| Formula | Symmetry | Case | Method | Remark | Result |
|---|---|---|---|---|---|
| CsKMnH6(110) surface | F-43m, no. 216 | t_film = 6.0 Å | PBE | - | magnetization M 0.3 μB per atom |
| ordered Al0.75In0.25As | P-43m, no. 215 | - | GFN1-xTB (tight binding) | - | atomic volume 23 Å³ per atom |
| Y2Sc2AlN5 | R3m, no. 160 | - | PET-OMat-S (machine-learned potential) | - | B_0 179 GPa |
| ordered Ga0.5Al0.5As(010) surface | Cm, no. 8 | t_film = 8.0 Å | PBE | - | IP 5.1 eV |
| MnO | R-3m, no. 166 | Cl_O, substitution level 1/14 | LAK | doubtful | net spin magnetic moment per cell 0.002 Bohr magnetons; maximum spin magnetic moment on a single atom 4.459 Bohr magnetons |
| Hf2TiSnS8 | Cm, no. 8 | - | PET-MAD-S 1.6+D3(BJ) (machine-learned potential) | without LO-TO splitting | highest optical phonon frequency at Γ 356 cm-1 |
| CsGaS2-mC16 | - | neutral Vac_Ga, 32-atom simulation cell | PBEsol | doubtful | net spin magnetic moment per cell 0.988 Bohr magnetons |
| Cd2HgZn2Se5 | Cm, no. 8 | - | PBE | doubtful: the gap is so narrow that the bands may be inverted | direction-averaged hole mass m_h (harmonic mean) 0.090 m_0 |
| GeTi2SnO8 | R3m, no. 160 | - | MACE-MPA-0 (machine-learned potential) | - | atomic volume 25 Å³ per atom |
| LaOs2Si2 | I4/mmm | (100) surface, 6.3 Å film | WC | - | calculated E_g 0.0 eV |
| inverse Heusler Mn2RuSi | - | - | PBEsol | doubtful | density of states within about 0.4 eV of the Fermi energy 0.481 states/eV per atom; spin polarisation in the vicinity of the Fermi level 70.57 %; maximum spin magnetic moment on a single atom 2.515 Bohr magnetons |
| K2MgH4 | I4/mmm, no. 139 | O_H (2-fold site), +3.6% equibiaxial strain parallel to (001), O doping level 12.5% | PBE0 | - | calculated energy separation between the highest filled and lowest empty states 0.000 eV; net spin magnetic moment per cell 1 Bohr magnetons; maximum spin magnetic moment on a single atom 0.133 Bohr magnetons |
| NiGe | - | (001)-oriented slab, approx. thickness 9 Å, Si instead of the outermost Ge | r2SCAN | doubtful | density of states within about 0.2 eV of the Fermi energy 0.467 states/eV per atom |
| Li3Au(110) surface | Fm-3m, no. 225 | t_film = 13.2 Å | rSCAN | doubtful: it includes the strain energy of another functional's geometry | E_surf 0.6 J/m^2 |
| B1 NaH(110) surface | - | t_film = 6.8 Å | revPBE+D3 | - | E_vac − E_CBM 1.5 eV |
| W2Mo2SeS7 | Cm, no. 8 | neutral Vac_S (site 1 of 7), relative to the pure elements, supercell of 24 atoms | PBE | doubtful: it includes the strain energy of another functional's geometry | ΔE_f 2.9 eV |